[SevenNet-0 (machine-learned potential)] 8H-zinc(II) sulfide in P6_3mc, Nb substituting for Zn (NbZn) (site 2 of 4), 1 in every 24 substituted: energy of substitution = 1.87 eV
[hybrid DFT (HSE06)] MgZr3N in Cmcm, Ti substituting for Zr (TiZr) (15-fold site), 1 in every 18 substituted: energy of substitution = 0.46 eV
[DFT-LDA] In3AlP3As in R3m, Se substituting for As (SeAs) (next to 4 In), 1 in every 6 substituted (remark: doubtful: it includes the strain energy of another functional's geometry): energy of substitution = 0.19 eV
[DFT-LDA] Sn4Ge5Si7 in Cm, Pb substituting for Si (PbSi) (site 1 of 7), 1 in every 14 substituted (remark: doubtful: it includes the strain energy of another functional's geometry): energy of substitution = 0.88 eV
[hybrid DFT (HSE06)] ZnV2O4 in I41/amd, Sn substituting for V, 1 in 8 (remark: doubtful: the run may have ended in a false, metastable or unconverged electronic or spin state): energy of substitution = 4.24 eV
[DFT (PBEsol)] Ga6P5Sb in P3m1, Zn substituting for Ga (ZnGa) (site 3 of 6), 1 in every 18 substituted: energy of substitution = 0.30 eV
[r²SCAN+D3(BJ)-ATM] wurtzite AlN in P63mc, Na substituting for Al, 1 in 24: energy of substitution = 7.56 eV
[hybrid DFT (HSE06)] Nb6WPd in I4/mmm, Ti substituting for Nb (next to 12 Nb, 1 Pd and 1 W), 1 in 24: energy of substitution = 0.02 eV
[hybrid DFT (HSE06)] B20 RuGe in P2_13, In substituting for Ru (InRu), 1 in every 16 substituted (remark: doubtful: it includes the strain energy of another functional's geometry): energy of substitution = 2.60 eV
[hybrid DFT (HSE06)] LaScIn in P4/nmm, Zn substituting for In (ZnIn), 1 in every 8 substituted: energy of substitution = 0.72 eV
[DFT (PBEsol)] Mg4PbP2As2 in P4/mmm, Ge substituting for As (4-fold site), 1 in 8: energy of substitution = -0.02 eV
[DFT (PBEsol)] K2SrBe2F8 in R-3m, Mg substituting for Be (MgBe), 1 in every 8 substituted: energy of substitution = 0.65 eV
[rev-vdW-DF2] Ag2BiSbSe4 in Imma, Te substituting for Se (next to 3 Ag, 1 Bi and 2 Sb), 1 in 16 (remark: doubtful: it includes the strain energy of another functional's geometry): energy of substitution = 0.32 eV
[hybrid DFT (HSE06)] CuMn5S8 in I-4m2, Ge substituting for Mn (GeMn) (4-fold site), 1 in every 10 substituted (remark: doubtful: it includes the strain energy of another functional's geometry): energy of substitution = 3.36 eV
[hybrid DFT (HSE06)] β1-trinickel silicide, Pt substituting for Si (PtSi), 1 in every 8 substituted (remark: doubtful: it includes the strain energy of another functional's geometry): energy of substitution = 3.01 eV
[PET-OMat-S+D3(BJ) (machine-learned potential)] GeSe2 (germanium(IV) selenide) in I-42d, Li substituting for Ge (LiGe), 1 in every 10 substituted (remark: doubtful: it relaxed to a cell whose proportions differ from the given one's by over 8%): energy of substitution = 0.98 eV
[DFT (PBEsol)] Ca3Ni7B2 in C2/m, Ag substituting for Ni (AgNi) (12-fold site), 1 in every 21 substituted: energy of substitution = 1.04 eV
[DFT (PBEsol)] Zr6NO in P-31c, P substituting for O (PO), 1 in every 4 substituted: energy of substitution = 3.68 eV
[rSCAN] PtSSe in P-3m1, In substituting for Pt (InPt), 1 in every 8 substituted (remark: doubtful: it includes the strain energy of another functional's geometry): energy of substitution = 0.17 eV
[r²SCAN+D3(BJ)] W4S7Te in Pm, Br substituting for S (BrS) (site 6 of 7), 1 in every 28 substituted: energy of substitution = 2.09 eV
[optPBE-vdW] TiNbAl2 in P4/mmm, Hf substituting for Nb (HfNb), 1 in every 8 substituted: energy of substitution = 0.01 eV
[BEEF-vdW] rock-salt scandium monoselenide, Nb substituting for Sc (NbSc), 1 in every 16 substituted (remark: doubtful): energy of substitution = 2.37 eV
[PET-MAD-S 1.6 (machine-learned potential)] Pb5STe4 in C2/m, Na substituting for Pb (next to 6 Te), 1 in 15: energy of substitution = -1.17 eV
[rSCAN] Cs2ScCl5 in P4/mmm, I substituting for Cl (ICl) (6-fold site), 1 in every 20 substituted (remark: doubtful: it includes the strain energy of another functional's geometry): energy of substitution = 1.64 eV